{"formula": "Ti2Fe4GaAl", "sg": "P4/mmm", "xc": "DFT (r2SCAN)", "nearest-neighbour bond length d(Fe–Al) [Å]": 2.52, "nearest-neighbour bond length d(Ti–Fe) [Å]": 2.52, "nearest-neighbour bond length d(Fe–Ga) [Å]": 2.53}
{"formula": "VW2Cr3", "sg": "P4/mmm", "xc": "DFT (r2SCAN)", "nearest-neighbour bond length d(V–Cr) [Å]": 2.57, "nearest-neighbour bond length d(W–Cr) [Å]": 2.59}
{"formula": "Cs2Ag2PuTe4", "sg": "C2/m", "xc": "r2SCAN+rVV10", "nearest-neighbour bond length d(Ag–Te) [Å]": 2.81, "nearest-neighbour bond length d(Pu–Te) [Å]": 3.07, "nearest-neighbour bond length d(Cs–Te) [Å]": 3.78}
{"formula": "Mn2Sb3", "sg": "R-3c", "xc": "DFT (r2SCAN)", "nearest-neighbour bond length d(Mn–Sb) [Å]": 2.67}